Calculated properties

Q: What does r²SCAN+rVV10 with independent particles and r²SCAN+rVV10's gap, where absorption reaches 1 per μm give for rutile O₂Sn (P4₂/mnm)?
A: The photon energy at α = 1 × 10⁴ cm⁻¹ is 2.62 eV.